Simulation summary

With DFT-r2SCAN, we obtain for LaCo2Si2 (space group P2_1/c) a formation energy of -0.6 eV/atom.
With DFT-r2SCAN, we obtain for BaZnSe2 (space group I-42d) a net magnetic moment of 0.0 μB/atom.
With DFT-r2SCAN, we obtain for V16N17 (space group P1) an elongation of the equilibrium shape of 1.08, a flatness of the equilibrium shape of 1.03, a share of the equilibrium shape on its main form of face of 9 %, a mean surface energy of the equilibrium shape of 2.77 J/m², a formation energy of a 5 nm particle of -1.070 eV per atom and a sphericity of the equilibrium shape of 0.96.
Calculations on Ba4Ti6HO13 (space group I4/mmm) with DFT-r2SCAN yield a density of 5.71 g/cm³, an energy above competing phases of 35 meV/atom, a cohesive energy of 6.23 eV/atom and a states at Fermi level of 0.15 per eV per atom.
Calculations on a neutral nitrogen vacancy (V_{N}) in Ti8CN2 (space group C2/m) (N-rich) with DFT-r2SCAN yield a formation energy of 4.4 eV.
Calculations on Cu2NiSiTe4 (space group I-42m) with DFT-HSE06 (remark: the magnetic order is undecided) yield a largest atomic moment of 1.02 μB, a magnetisation of 0.00 T and a lead of parallel spins over the best other order of -16 meV per magnetic atom.
With DFT-r2SCAN, we obtain for Ni6Pt24PbBi (space group P4/mmm) a density of 18.62 g/cm³, an energy above competing phases of 54 meV/atom, a cohesive energy of 5.35 eV/atom and a states at Fermi level of 0.90 per eV per atom.
With DFT-r2SCAN, we obtain for GaAl3As4 (space group P-43m) a net magnetic moment of 0.0 μB/atom.
With r2SCANh, we obtain for Ca33Mn4GeO38 (space group R3) a volume of 13 Å³/atom.
Calculations on Mg2Cd5Zn2S9 (space group C2) with the study of doping limits (r2SCAN+rVV10, against HSE06's band edges) yield a p-type doping limit above the valence-band top of 0.13 eV and a n-type doping limit below the conduction-band bottom of -0.36 eV.
With r2SCAN+rVV10, we obtain for Na2(BH4)Br (space group I41/a) a net magnetic moment of 0.0 μB/atom.
With DFT-r2SCAN, we obtain for SrCa4O5 (space group C2/m) a formation energy of -3.1 eV/atom.
Calculations on a (001)-oriented surface of manganese metagermanate (MnGeO3) (space group Pbca) with DFT-r2SCAN (remark: on (001), next to Mn and O) yield a barrier to splitting adsorbed H2 in r2SCAN of 0.99 eV, a barrier to splitting gaseous H2 in r2SCAN of 0.9 eV and a transition-state energy for splitting H2 in r2SCAN of 0.90 eV.
With r2SCAN+rVV10, we obtain for a (001)-oriented surface of Bi2O(SeO3)2 (space group P-1) a semilocal ionisation energy of 6.46 eV and a semilocal electron affinity of 3.20 eV.
With the study of a defect (r2SCAN+rVV10, along one configuration coordinate), we obtain for sulfur-site phosphorus (P_{S}) in BaZn3S4 (space group P3_121) a room-temperature width of the acceptor's emission band of 0.35 eV and a defect's Huang-Rhys factor of 14.3.
With DFT-r2SCAN, we obtain for Zr2CO (space group I41/amd) a density of 6.92 g/cm³, a cohesive energy of 7.39 eV/atom and a states at Fermi level of 0.31 per eV per atom.